Task: estimate the LDA result for a Bi_V center in VNb₂CN₂ (space group P6̄m2) (1 out of 4).
Answer: electronic density of states near the Fermi level (within about 0.4 eV) 0.489 states/eV per atom

Q: What does PBEsol give for a V_Sn⁰ center (site 3 of 4) in Ca-Pb-Sn compound CaPbSn₂ (space group P2/m) (24-atom supercell)?
A: The electronic density of states near the Fermi level (within about 0.4 eV) is 0.492 states/eV per atom.

Q: What does PBE give for Sc3SnC (space group Pm-3m)?
A: The electronic density of states near the Fermi level (within about 0.4 eV) is 0.453 states/eV per atom.

Task: estimate the LAK result for CdZrNi2In (space group Cmmm) (remark: doubtful: the average over energy may be far from the value at the Fermi level itself, and can even change the other way).
Answer: electronic density of states near the Fermi level (within about 0.4 eV) 0.550 states/eV per atom

Task: estimate the r2SCAN result for the (10-10) surface of WN (space group P63mc) (10.0 Å film) (remark: doubtful: the cells may differ in a second way, such as a distortion that only some of them made, so their differences needn't come from the stated change).
Answer: electronic density of states near the Fermi level (within about 0.4 eV) 0.563 states/eV per atom

Task: estimate the r2SCAN result for a V_N⁰ center (site 2 of 3) in GaAl₅N₃As₃ (space group P3m1) (48-atom supercell).
Answer: electronic density of states near the Fermi level (within about 0.4 eV) 0.129 states/eV per atom

Q: What does PBE give for Hf substituting for Ta (site 2 of 2) in Ti2NbTa2C5 (space group R3m) (25% Hf)?
A: The electronic density of states near the Fermi level (within about 0.4 eV) is 0.284 states/eV per atom.

Q: What does r2SCAN+rVV10 give for NbWS₂Se₂ (space group P6̄m2)?
A: The electronic density of states near the Fermi level (within about 0.4 eV) is 0.366 states/eV per atom.

Q: What does PBEsol give for a Bi_Te center in ordered HgS₀.₅Te₀.₅ (space group R3m) (1 out of 7)?
A: The electronic density of states near the Fermi level (within about 0.4 eV) is 0.174 states/eV per atom.

Task: estimate the PBEsol result for a P_Ge center in ordered Sn₀.₃₇₅Si₀.₁₂₅Ge₀.₅ (space group P4̄3m) (dopant: P, 25%) (remark: doubtful).
Answer: electronic density of states near the Fermi level (within about 0.4 eV) 0.293 states/eV per atom

Task: estimate the r2SCAN+D3(BJ) result for a Bi_Te center (site 3 of 5) in W₂Mo₂Se₃Te₅ (space group Pm) (1 out of 10).
Answer: electronic density of states near the Fermi level (within about 0.4 eV) 0.333 states/eV per atom

Q: What does AM05 give for a neutral Ti vacancy (next to 8 Al, 2 Ta and 2 Ti) in TiTaAl2 (space group C2/m) (36-atom cell)?
A: The electronic density of states near the Fermi level (within about 0.4 eV) is 0.658 states/eV per atom.

Task: estimate the r2SCAN result for a Mo_Ti center in titanium niobium aluminum carbide TiNbAlC (space group P3̄m1) (1 out of 8).
Answer: electronic density of states near the Fermi level (within about 0.4 eV) 0.351 states/eV per atom

Q: What does PBEsol give for Hf3SnSe8 (space group P-3m1)?
A: The electronic density of states near the Fermi level (within about 0.4 eV) is 0.184 states/eV per atom.

Q: What does PW91 give for a Taᵢ⁰ center in tantalum tin sulfide TaSnS₂ (space group P6₃/mmc) (32-atom supercell)?
A: The electronic density of states near the Fermi level (within about 0.4 eV) is 0.265 states/eV per atom.

Task: estimate the LDA result for a Cu_Mn center in potassium manganese arsenide KMn₂As₂ (space group I4/mmm) (1 out of 10).
Answer: electronic density of states near the Fermi level (within about 0.4 eV) 0.554 states/eV per atom, DOS spin polarization near E_F 12.66 %, cell spin magnetic moment 2.288 μ_B and maximum atom-resolved spin moment 3.600 μ_B